DFT results

crystal  symmetry  system  method  remark  result
Al₄Si₄Te₃Se  Pm  -  mTASK  -  harmonic average of the effective mass of holes over crystal directions 0.474 m0
Au₄In₄Bi₃Sb  Cm  neutral In antisite on the Au site (next to 5 In and 3 Sb), 36 atoms per supercell  PBEsol  -  electronic density of states near the Fermi level (within about 0.4 eV) 0.403 states/eV per atom
Y₂MnSe₄  I4₁/amd  I substituting for Se, on 1 of 16 sublattice sites  BEEF-vdW  doubtful: the moment doesn't fit the electron count, so bands are partly filled on this k-mesh  net magnetic moment of the simulation cell (spin only) 19.15 Bohr magnetons; largest on-site spin moment 4.283 Bohr magnetons
CuAl₇  P4/mmm  Li substituting for Cu, on 1 of 4 sublattice sites  HSE06  doubtful  electronic density of states near the Fermi level (within about 0.4 eV) 0.291 states/eV per atom